Sc6GeSe5 [#12] by anisotropic Eliashberg theory in r2SCAN → r2SCAN superconducting critical temperature from the anisotropic Eliashberg equations 0.2 K